Within r²SCAN ΔSCF, a Ga atom (neighbours O at 1.86, 1.90, 1.91 and 1.99 Å; H at 1.63 Å; nearest metal Ga at 3.00 Å; 1.63 Å from the defect) at an O vacancy with one H 2.9 Å away (charge -1; as H on metal; the missing O was bonded to 2 In and 2 Ga; the metals nearest to the vacant site are Zn at 0.9 Å, In at 2.2 Å, In at 2.4 Å, Ga at 2.6 Å and Zn at 3.4 Å) in non-crystalline In–Ga–Zn oxide with [In]:[Ga]:[Zn] = 2:3:1 (remark: not checked against measurements; a learned potential made the glass; metals trap two of the electrons, and in HSE06 such forms are almost never as stable as charge +1; without the cell's charged background, about 0.2 eV higher per unit of positive charge) is found to have a core-level Ga 2p binding-energy shift (relative to its element's mean in the defect-free film) of -0.33 eV.
Within LAK ΔSCF on r²SCAN geometries, a Ga atom (with a share of the trapped electrons; neighbours O at 1.83, 1.85 and 1.88 Å; nearest metal Zn at 2.70 Å; 1.62 Å from the defect) at an O vacancy (charge 0; the missing O was bonded to 1 Ga and 2 Zn; nearest metals Zn at 1.6 Å, Zn at 1.6 Å, Ga at 1.6 Å, Zn at 3.3 Å and Zn at 3.4 Å) in amorphous Ga-Zn oxide (Ga:Zn = 1:2) (remark: not checked against measurements; a learned potential made the glass) is found to have a core-level Ga 2p binding-energy shift (relative to its element's mean in the defect-free film) of -0.59 eV.